{"compound": "Al₂(CN₂)₃", "space_group": "R3̄c", "method": "Boltzmann equation in r²SCAN", "relative coherence contribution to the lattice thermal conductivity at 300 K (BTE, r2SCAN) [%]": 4.76, "lattice thermal conductivity anisotropy ratio κ_max/κ_min at 300 K (BTE, r2SCAN)": 1.50, "lowest directional κL at 300 K (r2SCAN, phonon BTE) [W/(m·K)]": 12.59, "mean phonon Γ/ω (r2SCAN, 300 K) [%]": 1.1, "average κL (r2SCAN, 300 K) [W/(m·K)]": 14.68}
{"compound": "Co₅Al₃", "space_group": "Cmmm", "method": "r²SCAN, with independent particles", "optical constant k of the film at 193 nm": 1.91, "n (film, λ = 193 nm)": 2.04, "thickness for OD 3 at 193 nm [nm]": 55}
{"compound": "Y₂ZrN₃", "space_group": "C2/m", "system": "spin-orbit: if heavy", "method": "linear response in r²SCAN", "EPC constant λ": 0.38}
{"compound": "MgV2O6", "space_group": "P-1", "method": "r²SCAN", "shear modulus of elasticity [GPa]": 53, "Young's modulus of elasticity [GPa]": 134}
{"compound": "ScHfSn", "space_group": "P6₃/mmc", "method": "r²SCAN", "mass per unit volume [g/cm³]": 8.75, "energy relative to competing phases [meV/atom]": 113, "cohesive energy Ec [eV atom⁻¹]": 5.00, "N(EF) [per eV per atom]": 1.01}
{"compound": "Ca₂BiF", "space_group": "P4/nmm", "method": "G0W0 with spin-orbit coupling", "calculated band gap Eg [eV]": 0.9}
{"compound": "L12 CoPd₃", "system": "start: r²SCAN", "method": "G0W0@r²SCAN", "G0W0 electron lifetime at 2 eV [fs]": 3.1, "inelastic mean free path (IMFP) of 2 eV electrons from G₀W₀ [nm]": 3.5, "G0W0 quasiparticle lifetime of holes 2 eV below the Fermi level [fs]": 2.6, "inelastic scattering length of holes at 2 eV in the G0W0 approximation [nm]": 0.8, "inelastic mean free path (IMFP) of 5 eV electrons from G₀W₀ [nm]": 2.1, "G₀W₀ majority-to-minority electron IMFP ratio λ↑/λ↓ at 2 eV": 5.3}
{"compound": "Nd2Rh2Pd4B", "space_group": "P4/mmm", "method": "r²SCAN", "ΔEf [eV atom⁻¹]": -0.8}
{"compound": "Mg₂ZnS₃", "space_group": "Cmc2₁", "system": "temperature: 300", "method": "r²SCAN+rVV10", "lattice thermal conductivity along [001] at 300 K obtained by solving the BTE with r2SCAN force constants [W/(m·K)]": 15.63}
{"compound": "strontium pyroantimonate weberite", "method": "HSE06 with spin-orbit coupling where it matters, at 300 K", "conduction-band DOS effective mass from HSE06 [m_0]": 0.33}
{"compound": "Li6Au", "space_group": "Cmcm", "system": "(111) surface", "method": "r²SCAN", "electron work function [eV]": 3.0}
{"compound": "Zr₄N", "space_group": "Cmce", "system": "(041) face", "method": "r²SCAN+rVV10", "γ_surf [J m-2]": 2.1}
{"compound": "ThSe", "space_group": "P4/nmm", "system": "(110) surface", "method": "r²SCAN", "γ_surf [J m-2]": 0.8}
{"compound": "InCr₄S₈", "space_group": "F4̄3m", "method": "time-dependent r²SCAN", "main peak position of the TDDFT energy-loss function [eV]": 21.2}
{"compound": "SrTb₂Se₄", "space_group": "Pnma", "method": "r²SCAN", "volume per atom [Å³ per atom]": 28}
{"compound": "CsGaS₂-mC16", "space_group": "C2/c", "method": "r²SCAN", "remark": "without LO-TO splitting", "top zone-centre optical mode [cm^-1]": 389}
{"compound": "Cu₂HgSnSe₂S₂", "space_group": "C2", "system": "(110) face", "method": "r²SCAN", "γ_surf [J m-2]": 0.4}
{"compound": "Mn₃SnH", "space_group": "Pm3̄m", "system": "(110) face", "method": "r²SCAN", "electron work function [eV]": 4.0}
{"compound": "K3NaSn3Se8", "space_group": "P4/nbm", "method": "HSE", "calculated direct band gap [eV]": 2.40}
{"compound": "Ca5Bi6O8Cl12", "space_group": "Immm", "method": "AMSET without the carriers' screening of phonons (r²SCAN's bands fitted to HSE06's, with spin-orbit coupling)", "fraction of electron scattering due to polar phonons in the pure crystal at 900 K [%]": 92, "ratio of the maximum n-type power factor along the best axis to the worst-axis power factor at the same carrier concentration (AMSET, 900 K)": 1000, "(S²σ)_max along the best-performing axis (n-type, T = 900 K, AMSET) [μW/(cm K²)]": 4.2, "AMSET n-type conductivity at 900 K for n = 10¹⁹ cm⁻³ [S/cm]": 2, "electron mobility at n = 10¹⁹ cm⁻³ and 900 K (AMSET) [cm2/V·s]": 1}
{"compound": "TlCrAsO₆", "space_group": "C2", "system": "temperature: 300", "method": "Boltzmann equation in PET-OMat, on a structure that the potential relaxed and DFT didn't", "remark": "without scattering by spins", "lattice thermal conductivity along the b axis at 300 K from the Boltzmann transport equation with a machine-learning potential [W/(m·K)]": 4.45, "c-axis lattice thermal conductivity at 300 K from the Boltzmann transport equation with a machine-learned potential [W/(m·K)]": 3.26}
{"compound": "NbMoS₄", "space_group": "P6̄m2", "method": "rev-vdW-DF2", "ΔEf [eV atom⁻¹]": -1.0}
{"compound": "Mg2Ta2O7", "space_group": "C2/m", "system": "(11-1) surface", "method": "r²SCAN", "γ_surf [J m-2]": 1.0}
{"compound": "ZrGe₂O₆", "space_group": "P4₂/mnm", "method": "r²SCAN", "magnetic moment per atom [μB per atom]": 0.0}
{"compound": "SrZrSe3", "space_group": "Pnma", "method": "r²SCAN", "mass per unit volume [g/cm³]": 5.26, "energy relative to competing phases [meV/atom]": 12, "cohesive energy Ec [eV atom⁻¹]": 4.90}
{"compound": "AgCuHgGeTe4", "space_group": "I-4", "method": "r²SCAN", "mass per unit volume [g/cm³]": 6.51, "energy relative to competing phases [meV/atom]": -1}
{"compound": "Sc₃Mg₈", "space_group": "R3̄m", "method": "r²SCAN+rVV10", "volume per atom [Å³ per atom]": 22}
{"compound": "Sr₂IrCu", "space_group": "R3m", "method": "optB86b-vdW", "ΔEf [eV atom⁻¹]": -0.2}
{"compound": "Ag₂CdSiTe₃S", "space_group": "Cm", "method": "HSE", "calculated band gap Eg [eV]": 1.1}
{"compound": "Ni₅B₃", "space_group": "I4/mcm", "method": "r²SCAN", "magnetic moment per atom [μB per atom]": 0.0}
{"compound": "ScHfN₂", "space_group": "R3̄m", "method": "r²SCAN", "volume per atom [Å³ per atom]": 11}
{"compound": "chalcopyrite magnesium silicon phosphide", "method": "r²SCAN+rVV10", "BTE-calculated LTC along the a axis at 300 K using r2SCAN [W/(m·K)]": 25.86, "b-axis κl at T = 300 K obtained by solving the BTE with the r²SCAN functional [W/(m·K)]": 25.86, "lattice thermal conductivity along [001] at 300 K obtained by solving the BTE with r2SCAN force constants [W/(m·K)]": 24.68, "Λ50 at 300 K (phonon BTE, r2SCAN) [nm]": 182.8, "average lattice thermal conductivity κL at 300 K without isotope scattering (Boltzmann transport equation, r2SCAN) [W/(m·K)]": 26.05, "four-phonon (4ph) share of scattering among the phonons responsible for heat transport at 300 K from the Peierls–Boltzmann equation in r2SCAN [%]": 6.8}